First-principles data

compound	symmetry	case	method	theoretical band gap [eV]
Sc4AuSe3(110) surface	P2/c, monoclinic	9.8-Å-thick slab	DFT-HSE06	0.0
Hf2ZrSnS8	Pm, monoclinic	-	HSE03	1.2
La3Pt2CuIn3	P-62m, hexagonal	-	HSE12s	0.0
SrZnAsF	-	thin film exposing the (100) face, t ≈ 8 Å, outermost As atoms replaced with Bi	DFT-HSE06	0.7